* Al2Cu2Pt, (001)-oriented film, ~13 Å thick ({110} of the parent tetragonal lattice), outermost Cu replaced by Ni: PBE+rVV10L density of states within about 0.2 eV of the Fermi level 0.316 states/eV per atom
* Zn2Cd2SeTe3 in R3m, S atom occupying a Se lattice site, 1 of 4 replaced: PBE substitution energy 0.0 eV
* arsenopyrite-type FeSbS, (010)-oriented surface, 8.8 Å thick film: PBEsol (remark: doubtful) work function 4.8 eV
* Al2CS in R3m, (11-20) surface, 8.5 Å film: r2SCAN density of states within about 0.2 eV of the Fermi level 0.234 states/eV per atom